Computed values

the homogeneous gas-phase protolytic reaction between TaBr₅ and PH₃ producing Ta(PH₂)Br₄ and HBr was studied in ωB97X-D3(BJ), where its change in entropy from reactants to products at 298 K and 1 bar equals 6.0 J/(mol K) and its vibrational zero-point term in ΔrH equals -1.3 kJ mol⁻¹. the abstraction reaction F + Rh(Me-amd)(CO)₂ → HF + Rh(CH₃NC(CH₂)NCH₃)(CO)₂ (gas phase) (Me-amd: N,N'-dimethylacetamidinate) was studied in ωB97X-D3(BJ), where its change in entropy from reactants to products at 298 K and 1 bar equals 13.1 J/(mol K) and its vibrational zero-point term in ΔrH equals -11.3 kJ mol⁻¹. Within ωB97X-D3(BJ), the gas-phase protolysis W((CH3)3CN)2(N(CH3)2)2 + N2H4 → W((CH3)3CN)2(N(CH3)2)(NH2NH) + HN(CH3)2 is found to have a change in entropy from reactants to products at 298 K and 1 bar of 10.9 J/(mol K) and a vibrational zero-point term in ΔrH of 1.0 kJ mol⁻¹. Within ωB97X-D3(BJ) (ωB97X-V for some structures), the gas-phase ligand exchange Ru(Me-amd)2(CO)2 + SiH2I2 → Ru(Me-amd)I(CO)2 + SiH2IN(C(CH3)(NCH3))(CH3) (Me-amd: N,N'-dimethylacetamidinate) is found to have a change in entropy from reactants to products at 298 K and 1 bar of 18.0 J/(mol K) and a vibrational zero-point term in ΔrH of 2.1 kJ mol⁻¹. Within ωB97X-D3(BJ), the gas-phase abstraction Ti(CH3)2Cp2 + H → Ti(CH2)(CH3)Cp2 + H2 is found to have a change in entropy from reactants to products at 298 K and 1 bar of 24.0 J/(mol K) and a vibrational zero-point term in ΔrH of -7.6 kJ mol⁻¹. the gas-phase protolysis Hf(OH)3Cl + H2O → Hf(OH)4 + HCl was studied in ωB97X-D3(BJ), where its change in entropy from reactants to products at 298 K and 1 bar equals 9.4 J/(mol K) and its vibrational zero-point term in ΔrH equals -12.2 kJ mol⁻¹. Cu(iPr-amd) + OH → Cu(CH₃CH(CH₃)NC(CH₃)NC(CH₃)CH₃) + H₂O (gas-phase abstraction) (iPr-amd: N,N'-diisopropylacetamidinate) was studied in ωB97X-D3(BJ), where its change in entropy from reactants to products at 298 K and 1 bar equals 7.6 J/(mol K). Within ωB97X-D3(BJ), the vapor-phase ligand metathesis of AlH₂(C₂H₅) with BH₃ giving AlH₃ and BH₂CH₂CH₃ is found to have a change in entropy from reactants to products at 298 K and 1 bar of 2.8 J/(mol K) and a vibrational zero-point term in ΔrH of -0.7 kJ mol⁻¹.